Compound & Symmetry & System & Method & Remark & Formation energy [eV] \\
\hline
ZrSeTe & - & neutral vacant Zr site (VZr) in a sheet, 36-atom supercell, elemental reference states & LDA & doubtful: it includes the strain energy of another functional's geometry & 4.7 \\
NiAl$_8$ & #139 & neutral vacant Al site (VAl) (next to 10 Al and 2 Ni), Ni-rich limit, 27-atom supercell & r2SCAN & doubtful & 0.6 \\